Simulation summary

## monoclinic ZnCa2NSb in P2_1/m
PBEsol results
mean atomic volume: 21.1 Å^3/atom

## r-BN in R3m, point defect B_i (q = 0), 50-atom supercell, B-rich conditions
r2SCAN+rVV10 results
ΔE_f: 6.81 eV

## Mn3ZnC in Pm-3m
LDA results
density of states within about 0.4 eV of the Fermi energy: 0.741 states/eV per atom
spin polarization ratio near the Fermi energy: -29.96 %
largest on-site spin moment: 2.400 μB
experiment: ordered moment = 1.6 μB (cubic, for Mn, ferromagnetic cubic phase, between 233 K and 380 K)

## tetragonal Au2Y in I4/mmm, (001) surface plane, slab thickness = 8.9 Å
HSEsol results
WF: 4.77 eV

## hexagonal Pd7Pt2 in P-62m, point defect V_Pt (q = 0), calculated in a cell of 27 atoms
HSE06 results
density of states within about 0.4 eV of the Fermi energy: 1.080 states/eV per atom

## Tl4SSe in C2/m
PBEsol results
enthalpy of formation: -0.30 eV/atom

## hexagonal FeCrAs in P-62m, point defect Ni_Cr, sublattice concentration 1/9
optPBE-vdW results
remark: not the ground state
density of states within about 0.4 eV of the Fermi energy: 1.029 states/eV per atom
spin polarization ratio near the Fermi energy: 21.79 %
net spin magnetic moment per cell: 17.37 μB
largest on-site spin moment: 2.194 μB

## orthorhombic Ru2MoNb3 in Cmmm, (010) surface plane, slab thickness = 13.4 Å
HISS results
WF: 4.55 eV